With r2SCAN+rVV10, we obtain for the reaction Al* + 3 F* + 2 Al(CH3)3(g) → Al vacancy + 3 AlF(CH3)2(g) at a top Al atom (originally bonded to 5 F) on amorphous AlF3 (1.39 nm² cell) (remark: this method missed its lab check on which materials etch; one site of one small amorphous model) an overall reaction energy, normalized per atom removed of 3.85 eV.
With scalar-relativistic ωB97M-V, we obtain for the Si–V pair (neutral atoms, isolated) (lowest-lying state found, measured from the free-atom dissociation limit) (remark: not checked against measurements) a two-body interaction energy at 1.6 Å separation of 2.918 eV, a two-body interaction energy at 1.8 Å separation of -0.016 eV and a two-body interaction energy at 2 Å separation of -1.133 eV.
Calculations on interstitial Ti in diamond-cubic Ge (Fd-3m) (net spin 2 μB at charge +2 and 3 μB at charge +1) with HISS (remark: such values missed their lab check) yield an emission linewidth at 0 K for electron capture by the +2 charge state of 0.07 eV and a full width at half maximum of the emission band at 0 K for hole capture at charge +1 of 0.07 eV.
With rev-vdW-DF2//r2SCAN+rVV10, we obtain for the reaction O-[C5H13O2Si]* + Ru(EtCp)2 → O-Ru(EtCp)* + [C5H13O2Si]EtCp (Ru(EtCp)2 = bis(ethylcyclopentadienyl)ruthenium) at a full inhibitor layer of trimethoxy(propyl)silane (bound by Si(nPr)(OMe)3 + H* → SiC5H13O2* + CH4O; 1.6 per nm²) on amorphous Ta2O5 with 4.7 OH/nm² (1.27 nm² supercell) (remark: not checked against measurements; one patch of a glass that a learned potential made; the slab has a lower form) a reaction energy including product desorption, relative to the separated reactants of 4.05 eV.
Calculations on a Hg-on-Ga substitution in wurtzite GaN (P63mc, hexagonal) (q = -1, w/o free-carrier scattering, directional avg.) with HSE06 (partly with r2SCAN force constants) + T-matrix and Boltzmann transport (remark: the same calculation in r2SCAN missed its lab check on dopants that give free carriers; the defect's scattering is probably a little low; from a small supercell, whose images affect the defect strongly) yield a defect concentration for a 10% reduction in lattice thermal conductivity at 300 K of 2.1e+18 cm^-3 and a defect concentration for a 50% reduction in lattice thermal conductivity at 300 K of 5.5e+19 cm^-3.
With r2SCAN+rVV10, we obtain for a reconstruction of the F-bearing fluorinated (-111) facet of m-HfO2, with 1.5 O removed per nm² and 2 F put in place of each (1.31 nm² surface cell) (remark: a rebuilt layer, which a real surface needn't reach) a vacuum-referenced VBM of the slab's upper half of -10.17 eV and a LUMO level of the upper half of the slab relative to vacuum of -4.63 eV.
Calculations on the reaction Mo(CH2CHCH2)Cp(CO)2* → Mo(cyclo[CCHCHCHCH])(CH2CHCH2)(CO)2* + H* on Mo(110) precovered with 11.4 H per nm² (surface cell area 1.75 nm²) with harmonic transition-state theory on RPBE//rev-vdW-DF2 (remark: an adsorbed state may be short-lived; may be too fast, as any rise to the separated fragments isn't counted) yield a log₁₀ of the forward rate constant k_f (s⁻¹) at 200 °C of -7.1, a log₁₀ of the forward rate constant k_f (s⁻¹) at 300 °C of -3.6 and a log₁₀ of the forward rate constant k_f (s⁻¹) at 400 °C of -1.2.
With ωB97M-V without VV10//ωB97X-D3(BJ), we obtain for gaseous ZrO(OH) (name: hydroxooxozirconium) (remark: not checked against measurements) a static isotropic electronic polarizability α_iso of 15.0 Å^3.